Computed values

We ran r2SCAN meta-GGA on orthorhombic intermetallic NiIr3 (Cmmm, orthorhombic) and found that its unscreened plasma energy of free electrons is 7.89 eV, its least unscreened plasma energy over polarisations is 7.47 eV, its plasmonic quality −ε1/ε2 at 633 nm is 0.73, its sunlight absorbed by an opaque piece is 22 %, its daylight through a 10 nm film is 12 % and its width of hyperbolic range is 0.00 eV.
When rhombohedral intermetallic SrPd2Sn (R-3m, rhombohedral) is calculated with r2SCAN meta-GGA (remark: metallic, and in good metals electrons carry most of the heat), the bulk over shear modulus is 2.29, the longitudinal sound speed is 3.65 km/s, the transverse sound speed is 1.92 km/s, the mean sound speed is 2.15 km/s, the Debye temperature is 221 K and the minimum lattice thermal conductivity is 0.50 W/(m K).
When hydrohalite (NaCl·2H2O) is calculated with r2SCAN+rVV10 shifted to the HSE06 gap, the onset of direct absorption at 1 per μm is 6.71 eV, the calculated onset above band gap is 0.07 eV, the onset of direct absorption at 10 per μm is 7.34 eV, the direct absorption at 589 nm is 0.00 per μm and the efficiency of an ideal solar cell 0.5 μm thick by direct absorption is 0.0 %.
We ran r2SCAN+rVV10 on orthorhombic cesium zinc neptunium telluride CsZnNpTe3 (Cmcm, orthorhombic) and found that its electron effective mass is 0.42 m_e.
When tetragonal cesium rubidium uranium fluoride CsRb2UF8 (I-4m2, tetragonal) is calculated with r2SCAN+U, the site moments (U) is 0.87 μB.
We ran r2SCAN meta-GGA on CuNb2Te4 (C2/m) and found that its electrons per atom (filled shells, Te 5p) is 4.3 and its band centre from the Fermi level (filled shells, Te 5p) is -3.30 eV.
We ran r2SCAN meta-GGA on hexagonal hafnium platinum antimonide Hf6PtSb2 (P-62m, hexagonal) and found that its interband ε2 (3 eV) is 13 and its interband ε2 (5 eV) is 11.
We ran r2SCAN meta-GGA on orthorhombic lithium oxide LiO2 (Pbca, orthorhombic) and found that its gap slope with pressure is -2.8 meV/GPa, its calculated gap slope with log volume is 0.16 eV, its calculated least direct gap slope with log volume is 0.16 eV and its hydrostatic bulk modulus is 57.0 GPa.
We ran r2SCAN meta-GGA on orthorhombic intermetallic SrMgZn2Ga (Imm2, orthorhombic) and found that its electrons per atom (filled shells, Zn 3d) is 10, its band centre from the Fermi level (filled shells, Zn 3d) is -7.24 eV, its electrons per atom (filled shells, Ga 4s) is 1.7, its band centre from the Fermi level (filled shells, Ga 4s) is -6.09 eV, its electrons per atom (filled shells, Ga 4p) is 3.5 and its band centre from the Fermi level (filled shells, Ga 4p) is -1.81 eV.
When Cu3Mn2O8 (P-1) is calculated with r2SCAN+U, the calculated band gap is 0.74 eV.
We ran r2SCAN meta-GGA on orthorhombic intermetallic Sr3Rh2 (Cmmm, orthorhombic) and found that its elastic constant (C11) is 85.8 GPa, its elastic constant (C12) is 26.3 GPa, its elastic constant (C13) is 17.0 GPa, its elastic constant (C22) is 37.9 GPa, its elastic constant (C23) is 22.6 GPa and its elastic constant (C33) is 59.5 GPa.
We ran r2SCAN meta-GGA on cubic intermetallic Nb6MoRh (Pm-3, cubic) and found that its unscreened plasma energy of free electrons is 4.01 eV, its lowest plasmon is 10.50 eV, its plasmonic quality −ε1/ε2 at 633 nm is 0.27, its sunlight absorbed by an opaque piece is 31 %, its daylight through a 10 nm film is 12 % and its mean interband ε2 from 800 to 2500 nm is 72.
When Mg2GaAl (P4/mmm) is calculated with r2SCAN meta-GGA, the states at the Fermi level per eV per atom of its element (Ga 4s) is 0.080, the states at the Fermi level per eV per atom of its element (Ga 4p) is 0.46 and the states at the Fermi level per eV per atom of its element (Al 3p) is 0.40.
We ran r2SCAN meta-GGA on tetragonal intermetallic TaNbSn (I4mm, tetragonal) and found that its absorption of a small sphere in water (400 to 700 nm) is 11 μm²/μm³ and its absorption of a small sphere in water (700 to 1350 nm) is 4.1 μm²/μm³.
We ran r2SCAN meta-GGA on monoclinic strontium iridium fluoride SrIrF5 (C2/c, monoclinic) and found that its energy above hull is 94 meV/atom, its cohesive energy is 4.56 eV/atom, its density is 5.32 g/cm³ and its formation energy with spin-orbit coupling is -2.678 eV/atom.
When hexagonal tungsten manganese phosphide WMnP2 (P63/mmc, hexagonal) is calculated with r2SCAN meta-GGA, the elastic constant (C11) is 254 GPa, the elastic constant (C12) is 52.3 GPa, the elastic constant (C13) is 111 GPa, the elastic constant (C33) is 325 GPa and the elastic constant (C44) is 172 GPa.
We ran r2SCAN meta-GGA on monoclinic Na2Cr3Te2Se4 (C2/m, monoclinic) and found that its field gradient Vzz (Se) is -8.13 ×10²¹ V/m² and its field gradient's asymmetry (Se) is 0.04.
When C12H20N2O (P21) is calculated with r2SCAN+rVV10, the electrons per atom (filled shells, N 2p) is 3.7 and the band centre from the valence band top (filled shells, N 2p) is -5.05 eV.
We ran r2SCAN meta-GGA on tetragonal SrCaSi2P4 (I-4, tetragonal) and found that its electron mass (in the ab plane) is 0.72 m_e and its electron mass (along c) is 0.79 m_e.
We ran r2SCAN+rVV10 on rhombohedral CaLaAsSe (R3m, rhombohedral) and found that its electron density of states mass is 0.97 m_e, its effective density of conduction states at 300 K is 2.4e+19 per cm³, its distance to the next conduction band is 1.84 eV, its hole mass is 0.91 m_e, its hole density of states mass is 1.3 m_e and its effective density of valence states at 300 K is 3.9e+19 per cm³.
When trigonal sodium lithium plutonium chloride NaLiPuCl6 (P-31c, trigonal) is calculated with r2SCAN+rVV10, the volume is 25.1 Å³/atom.
When K7Ag3O8 (P1) is calculated with r2SCAN meta-GGA, the electron density of states mass is 12 m_e, the effective density of conduction states at 300 K is 1.1e+21 per cm³, the distance to the next conduction band is 0.07 eV, the hole mass is 19 m_e, the hole density of states mass is 15 m_e and the effective density of valence states at 300 K is 1.4e+21 per cm³.
When ScTiCuGa (F-43m) is calculated with r2SCAN meta-GGA, the calculated band gap is 0.00 eV.
When monoclinic intermetallic CuAu6Zn3 (P21/m, monoclinic) is calculated with r2SCAN meta-GGA, the nearest neighbours (Cu–Au) is 2.64 Å and the nearest neighbours (Au–Zn) is 2.67 Å.